With r²SCAN on r²SCAN+rVV10 geometries, we obtain for an N atom (bonded to C and W, and to Mg of the surface) of intact adsorbed W(NtBu)2(NMe2)2 on bare MgO(100) (coverage 0.57 per nm²) a ground-state Bader charge of N of -1.21 e, a N Bader charge (core-hole state, incl. hole charge) of -1.12 e and a screening electrons gained by the adsorbate with the core hole (Bader count, which overstates charge transfer) of 0.17.